Computed values

Sb4Te3 in R-3m, +1.2% uniaxial strain along [0001]
functional: SCAN+rVV10
theoretical band-gap energy: 0.00 eV